Ta₂MnAl₃ (#166)
functional: r2SCAN
shear elastic modulus: 125 GPa
Young's modulus E: 299 GPa

AgGa3P2Te2 (P-4m2)
functional: r²SCAN+rVV10
shear elastic modulus: 28 GPa
Young's modulus E: 72 GPa

YZr₃O (#221)
functional: r2SCAN
shear elastic modulus: 49 GPa
Young's modulus E: 128 GPa

Zr₅Al₃C (#193)
functional: PBEsol
shear elastic modulus: 68 GPa
Young's modulus E: 169 GPa

CuHgTe2 (I-42d)
functional: r²SCAN+rVV10
shear elastic modulus: 11 GPa
Young's modulus E: 30 GPa

Hf₂TiC₂ (#12)
functional: r2SCAN
shear elastic modulus: 132 GPa
Young's modulus E: 321 GPa

Sr₂Nb₅O₉ (#123)
functional: PBEsol
shear elastic modulus: 105 GPa
Young's modulus E: 268 GPa

Rh₅AgZn₆ (#71)
functional: r2SCAN
shear elastic modulus: 74 GPa
Young's modulus E: 195 GPa

Ca₃Fe₂Si₄O₁₄ (#14)
functional: r²SCAN+U
shear elastic modulus: 43 GPa
Young's modulus E: 111 GPa

RbC₄O₃N₂H₄Cl (#14)
functional: r2SCAN
shear elastic modulus: 7 GPa
Young's modulus E: 18 GPa

Nb₄Sn₃ (#139)
functional: r2SCAN
shear elastic modulus: 72 GPa
Young's modulus E: 186 GPa

BiGaTe₂ (#166)
functional: r²SCAN+rVV10
shear elastic modulus: 32 GPa
Young's modulus E: 75 GPa

Mg₈CrIr₇F₄₈ (#148)
functional: r2SCAN
shear elastic modulus: 29 GPa
Young's modulus E: 67 GPa

Rb₂HgO₂ (#139)
functional: r²SCAN+rVV10
shear elastic modulus: 13 GPa
Young's modulus E: 35 GPa

alpha″-tricadmium diarsenide
functional: r²SCAN+rVV10
shear elastic modulus: 20 GPa
Young's modulus E: 53 GPa
measured: Cd3As2 (I41/acd): Young's modulus = 49 GPa (polycrystal, ultrasonic wave velocities)

SrIrO4 (C2/c)
functional: r2SCAN
shear elastic modulus: 30 GPa
Young's modulus E: 78 GPa